First-principles data

low-density amorphous InGaZnO<sub>4</sub> (4.75 g/cm³), In atom (neighbours O at 1.99, 2.03, 2.07 and 2.15 Å; nearest metal Ga at 2.90 Å; 4.58 Å from the defect) at an O vacancy (charge +1; the missing O was bonded to 1 In, 1 Ga and 1 Zn; nearest metals Zn at 1.9 Å, In at 2.1 Å, Ga at 2.1 Å, Ga at 3.1 Å and Zn at 3.7 Å) by r2SCAN (remark: a learned potential made the glass; this form is never the stable one in HSE06) → net s spin on the atom (in its PAW sphere) 0.001 electrons, net p spin on the atom (in its PAW sphere) 0.001 electrons, net d spin on the atom (in its PAW sphere) 0.001 electrons
amorphous indium gallium zinc oxide with an atomic ratio of In:Ga:Zn = 3:1:2, In atom (neighbours O at 2.08, 2.09, 2.09, 2.19 and 2.26 Å; nearest metal In at 3.14 Å; 4.9 Å from the defect) at an O vacancy (charge +1; the missing O was bonded to 2 In and 1 Ga; nearest metals Ga at 1.7 Å, In at 2.1 Å, In at 2.4 Å, Ga at 3.4 Å and Zn at 3.5 Å) by r2SCAN (remark: a learned potential made the glass; this form is never the stable one in HSE06) → net s spin on the atom (in its PAW sphere) 0.005 electrons, net p spin on the atom (in its PAW sphere) 0.004 electrons, net d spin on the atom (in its PAW sphere) 0.001 electrons
Ga<sub>2</sub>O<sub>3</sub> in the amorphous phase, Ga atom (neighbours O at 1.80, 1.83, 1.85 and 1.90 Å; nearest metal Ga at 2.78 Å; 4.29 Å from the defect) at an O vacancy (charge +1; the missing O was bonded to 2 Ga; nearest metals Ga at 1.9 Å, Ga at 2.9 Å, Ga at 3.1 Å, Ga at 3.4 Å and Ga at 3.5 Å) by r2SCAN (remark: a learned potential made the glass; this form is never the stable one in HSE06) → net s spin on the atom (in its PAW sphere) 0.001 electrons, net p spin on the atom (in its PAW sphere) 0.001 electrons, net d spin on the atom (in its PAW sphere) 0.000 electrons
amorphous In-Ga-Zn oxide (In:Ga:Zn = 3:2:1), In atom (neighbours O at 2.09, 2.09, 2.13, 2.13 and 2.38 Å; nearest metal Ga at 3.03 Å; 2.26 Å from the defect) at an O vacancy (charge +1; the missing O was bonded to 3 In and 1 Ga; nearest metals In at 1.9 Å, In at 2.3 Å, In at 2.5 Å, Ga at 2.8 Å and In at 3.8 Å) by HSE06 on r2SCAN geometries (remark: a learned potential made the glass; it may ionize in a larger cell; this form is never the stable one in HSE06) → net s spin on the atom (in its PAW sphere) 0.022 electrons, net p spin on the atom (in its PAW sphere) 0.011 electrons, net d spin on the atom (in its PAW sphere) 0.006 electrons
amorphous Ga-Zn oxide (Ga:Zn = 5:1), O atom (neighbours Ga at 1.86 Å (which has 3 O), Ga at 1.87 Å (4 O), Zn at 2.05 Å (4 O); 2.74 Å from the defect) at an O vacancy (charge +1; the missing O was bonded to 3 Ga; nearest metals Ga at 1.5 Å, Ga at 1.9 Å, Ga at 2.2 Å, Ga at 3.2 Å and Ga at 3.6 Å) by LAK on r2SCAN geometries (remark: a learned potential made the glass; this form is never the stable one in HSE06) → net s spin on the atom (in its PAW sphere) 0.008 electrons, net p spin on the atom (in its PAW sphere) 0.084 electrons
amorphous indium gallium zinc oxide with an atomic ratio of In:Ga:Zn = 1:1:2, Ga atom (neighbours O at 1.82, 1.83, 1.85 and 1.88 Å; nearest metal Ga at 3.11 Å; 4.9 Å from the defect) at an O vacancy (charge +1; the missing O was bonded to 1 In, 1 Ga and 2 Zn; nearest metals Zn at 2.2 Å, Ga at 2.3 Å, In at 2.5 Å, Zn at 2.7 Å and Zn at 2.9 Å) by r2SCAN (remark: a learned potential made the glass; this form is never the stable one in HSE06) → net s spin on the atom (in its PAW sphere) 0.002 electrons, net p spin on the atom (in its PAW sphere) 0.002 electrons, net d spin on the atom (in its PAW sphere) 0.001 electrons
amorphous indium gallium zinc oxide with an atomic ratio of In:Ga:Zn = 1:1:4, O atom (neighbours Zn at 1.95 Å (which has 3 O), Zn at 1.98 Å (4 O), Zn at 1.99 Å (4 O), In at 2.24 Å (6 O); 3.02 Å from the defect) at an O vacancy (charge +1; the missing O was bonded to 1 In and 2 Zn; nearest metals Zn at 1.6 Å, Zn at 1.7 Å, Zn at 2.7 Å, In at 3.0 Å and In at 3.1 Å) by LAK on r2SCAN geometries (remark: a learned potential made the glass; it may ionize in a larger cell; this form is never the stable one in HSE06) → net s spin on the atom (in its PAW sphere) 0.008 electrons, net p spin on the atom (in its PAW sphere) 0.062 electrons
amorphous indium gallium zinc oxide with an atomic ratio of In:Ga:Zn = 2:1:2, In atom (neighbours O at 2.10, 2.11, 2.17, 2.24 and 2.25 Å; nearest metal In at 3.10 Å; 3.14 Å from the defect) at an O vacancy (charge +1; the missing O was bonded to 2 Ga and 1 Zn; nearest metals Ga at 1.7 Å, Zn at 2.0 Å, Ga at 2.3 Å, Zn at 3.0 Å and In at 3.1 Å) by r2SCAN (remark: a learned potential made the glass; it may ionize in a larger cell; this form is never the stable one in HSE06) → net s spin on the atom (in its PAW sphere) 0.003 electrons, net p spin on the atom (in its PAW sphere) 0.000 electrons, net d spin on the atom (in its PAW sphere) 0.000 electrons
amorphous indium gallium zinc oxide with an atomic ratio of In:Ga:Zn = 1:3:6, Zn atom (neighbours O at 1.87, 1.96 and 1.98 Å; nearest metal Ga at 3.02 Å; 1.94 Å from the defect) with the most spin in its sphere at an O vacancy (charge +1; the missing O was bonded to 1 In, 2 Ga and 1 Zn; nearest metals Ga at 1.7 Å, Zn at 1.9 Å, In at 2.5 Å, Ga at 2.7 Å and Ga at 3.0 Å) by LAK on r2SCAN geometries (remark: a learned potential made the glass; it may ionize in a larger cell; this form is never the stable one in HSE06) → net s spin on the atom (in its PAW sphere) 0.053 electrons, net p spin on the atom (in its PAW sphere) 0.043 electrons, net d spin on the atom (in its PAW sphere) 0.002 electrons
amorphous indium zinc oxide with an atomic In:Zn ratio of 1:5, O atom (neighbours Zn at 1.97 Å (which has 4 O), Zn at 1.97 Å (4 O), Zn at 1.98 Å (4 O), Zn at 2.02 Å (4 O); 2.38 Å from the defect) at interstitial H (charge 0; as H on metal; nearest metals Zn at 1.7 Å, Zn at 1.7 Å, Zn at 2.6 Å, Zn at 2.8 Å and Zn at 2.9 Å) by HSE06 on r2SCAN geometries (remark: a learned potential made the glass; this form is never the stable one in HSE06) → net s spin on the atom (in its PAW sphere) 0.006 electrons, net p spin on the atom (in its PAW sphere) 0.113 electrons
amorphous indium zinc oxide with an atomic In:Zn ratio of 1:1, In atom (neighbours O at 2.12, 2.12, 2.13 and 2.24 Å; nearest metal Zn at 3.02 Å; 2.12 Å from the defect) with the most spin in its sphere at an O vacancy (charge +1; the missing O was bonded to 4 In; nearest metals In at 2.1 Å, In at 2.3 Å, In at 2.4 Å, In at 2.4 Å and Zn at 3.3 Å) by LAK on r2SCAN geometries (remark: a learned potential made the glass; it may ionize in a larger cell; this form is never the stable one in HSE06) → net s spin on the atom (in its PAW sphere) 0.063 electrons, net p spin on the atom (in its PAW sphere) 0.039 electrons, net d spin on the atom (in its PAW sphere) 0.003 electrons
amorphous In-Ga oxide (In:Ga = 1:1), In atom (neighbours O at 2.04, 2.07 and 2.20 Å; nearest metal Ga at 3.03 Å; 1.58 Å from the defect) with the most spin in its sphere at an O vacancy holding one H (charge 0; as H on metal; the missing O was bonded to 1 In and 2 Ga; nearest metals In at 1.6 Å, Ga at 2.0 Å, Ga at 2.7 Å, Ga at 3.5 Å and In at 3.7 Å) by r2SCAN (remark: a learned potential made the glass; this form is never the stable one in HSE06) → net s spin on the atom (in its PAW sphere) 0.156 electrons, net p spin on the atom (in its PAW sphere) 0.116 electrons, net d spin on the atom (in its PAW sphere) -0.004 electrons